Computed values

HISS predicts that O vacancy with added F near the amorphous SiO2/amorphous InGaZnO4 interface (in the amorphous InGaZnO4, 2.2 Å away from interface 2) (remark: one site in one model; not checked against measurements) has a binding energy with respect to atomic F (positive = exothermic binding), q = +1 → +1 of 5.67 eV and an E_b(F) at E_F = E_C of a-InGaZnO4 (vs. free F atom, E_b > 0 means bound) of 4.84 eV.